Ni [Fm-3m], Cr substituting for Ni, 1 in 27
functional: OFR2
remark: doubtful: it includes the strain energy of another functional's geometry
substitution energy: 0.27 eV

Ag2HgGeSTe3 [Cm], As substituting for S, 1 in 4
functional: r²SCAN+rVV10
substitution energy: 1.23 eV

Sc3C2 [P-3m1, No. 164], S substituting for C (SC), 1 in 14
functional: DFT-HSE06
substitution energy: -3.21 eV

layered hexagonal MgMoN2, Cr substituting for Mg (CrMg), 1 in 8
functional: DFT-HSE06
remark: doubtful: it includes the strain energy of another functional's geometry
substitution energy: 1.97 eV